[RPBE on r2SCAN geometries] niobium monocarbide (NbC) (space group Fm-3m), Mo diffusing by the vacancy mechanism, replacing niobium, with a niobium-site vacancy as its partner (remark: the same calculation in r2SCAN missed its lab check; the ideal crystal is unstable in this method): activation energy of diffusion at a fixed vacancy concentration = 4.30 eV
[r2SCAN] copper dialuminide (CuAl2) (space group I4/mcm), Au diffusing by the vacancy mechanism, replacing aluminum, with an aluminum-site vacancy as its partner (remark: this method missed its lab check; an upper bound): activation energy of diffusion at a fixed vacancy concentration = 0.29 eV